We ran r2SCAN meta-GGA on the neutral point defect Co_{Cr} in CoCrV4 in P4/mmm (pure-element reservoirs, 24-atom supercell) and found that its ΔEf is -0.17 eV. When a neutral Hf-on-In antisite in Hf3Zr3In in P63/m (28-atom cell, from the pure elements) is calculated with GGA-PBEsol, the ΔEf is 0.49 eV. When a neutral Mg vacancy (next to 2 Cu and 10 Mg) in Mg14CuAl in P-6m2 (48-atom cell, from the pure elements) is calculated with r2SCAN meta-GGA (remark: doubtful), the ΔEf is 0.80 eV. When the neutral point defect K_{i} in MgKRbH4 in I4mm (pure-element reservoirs, 63-atom supercell) is calculated with vdW-DF-cx (remark: doubtful: it includes the strain energy of another functional's geometry), the ΔEf is 2.86 eV. When a neutral Cu interstitial in AuSb2F12 in P-1 (30-atom cell, from the pure elements) is calculated with DFT-LDA (remark: doubtful: it includes the strain energy of another functional's geometry), the ΔEf is -0.76 eV. When a neutral Ag vacancy in MgY2Ag in Fm-3m (32-atom cell, from the pure elements) is calculated with PET-OMat-S (machine-learned potential), the ΔEf is 1.87 eV. We ran HSE06 hybrid DFT on the neutral point defect Pt_{Cu} (next to 4 Au, 6 Cu and 2 Pt) in Cu3Au2Pt2 in P-1 (pure-element reservoirs, 28-atom supercell) (remark: doubtful: it includes the strain energy of another functional's geometry) and found that its ΔEf is 0.20 eV. When a neutral Si vacancy (site 2 of 6) in GeSi6C6Sn in Cm (28-atom cell, from the pure elements) is calculated with r2SCAN meta-GGA, the ΔEf is 0.75 eV. When the neutral point defect Pd_{Sb} (4-fold site) in Pd4MgBa2Sb3 in P-4m2 (pure-element reservoirs, 30-atom supercell) is calculated with MACE-MPA-0 (machine-learned potential), the ΔEf is 1.54 eV. We ran r²SCAN+D3(BJ)-ATM+SOC on the neutral point defect Va_{Nb} (3-fold site) in WVNb2C3 in R3m (pure-element reservoirs, 28-atom supercell) (remark: doubtful: it includes the strain energy of another functional's geometry) and found that its ΔEf is 3.39 eV. When the neutral point defect Va_{Nb} (next to 8 Nb) in RhNb3 in P4/mmm (32-site supercell, μ_Nb at the Nb-rich limit) is calculated with r2SCAN meta-GGA, the ΔEf is 2.29 eV. We ran BEEF-vdW on the neutral point defect Mo_{Si} (next to 10 Mo) in Mo10Si5P in C2 (pure-element reservoirs, 32-atom supercell) (remark: doubtful: it includes the strain energy of another functional's geometry) and found that its ΔEf is 1.99 eV. We ran r2SCAN meta-GGA on the neutral point defect Si_{Ge} (4-fold site) in Sn2Ge3SiN8 in Imm2 (pure-element reservoirs, 28-atom supercell) and found that its ΔEf is -1.82 eV. When a neutral Y interstitial in Y3Au2Ga in P4/mmm (24-atom cell, from the pure elements) is calculated with r²SCAN+SOC (remark: doubtful: it includes the strain energy of another functional's geometry), the ΔEf is 3.86 eV. We ran r2SCAN meta-GGA on the neutral point defect Va_{Br} (next to 1 Pt) in HgPtCs2Br6 in I4/mmm (pure-element reservoirs, 30-atom supercell) and found that its ΔEf is 2.36 eV. When the neutral point defect Zr_{Hf} in TiZr3Hf3N8 in R-3m (pure-element reservoirs, 30-atom supercell) is calculated with HSE06 hybrid DFT (remark: doubtful: it includes the strain energy of another functional's geometry), the ΔEf is -0.03 eV.